First-principles data

Crystal  Symmetry  Functional  States at the Fermi level [per eV per atom]
MgSnTb  I4/mmm, tetragonal  r2SCAN  0.34